## (50-54) twin interface in WC-type TaN
r2SCAN + Landauer transport results
remark: this method missed its lab check on pure metals' clean boundaries; a lower structure may exist; sensitive to the cell, as the crystal has few channels; may not be converged
Sharvin-corrected specific resistance: 82.9 fΩ m²
mean electron reflectance: 72.4 %
Landauer conductance per unit cross-sectional area: 0.008735 ×10¹⁵ S/m²